Calculated properties

Crystal  System  Functional  Remark  Result
borosilicate glass with four B to 15 Si (modelled as Si30B8O72)  one NH3 molecule, at one cell's bottleneck, in a ring of 7 Si and 7 O atoms, centred 1.27 Å from the nearest atom of the undisturbed glass, closest contact H to O 1.86 Å  r2SCAN+rVV10  not checked against measurements; the glass is a bond-switching model; a lower path may be missing  permeation energy barrier ΔE_perm (top of the easiest pathway through the glass, with the free gas as zero) 0.63 eV; diffusion activation energy ED (maximum along the most favourable pathway through the glass, measured from the most stable site) 1.71 eV; change in the permeation barrier due to zero-point motion 0.17 eV
As₂Se₃ in the amorphous state  one CH4 molecule  r2SCAN on r2SCAN+rVV10 geometries  not checked against measurements; a learned potential made the glass; in some cells one of the path's saddles is unconfirmed, so the barrier may be too low, or a lower path may be missing  energy barrier for permeation from the gas phase to the highest saddle point on the most favourable path through the glass, median across 5 simulation cells 1.39 eV; activation energy for diffusion, from the most stable site to the top of the easiest path through the glass (median of 5 cells) 1.16 eV
TiSi₂O₆ in the amorphous state  one Kr atom, at one cell's bottleneck, in a ring of 3 Ti, 4 Si and 7 O atoms, centred 2.19 Å from the nearest atom of the undisturbed glass, closest contact Kr to O 2.66 Å  r2SCAN on r2SCAN+rVV10 geometries  not checked against measurements; a learned potential made the glass  permeation energy barrier ΔE_perm (top of the easiest pathway through the glass, with the free gas as zero) 2.37 eV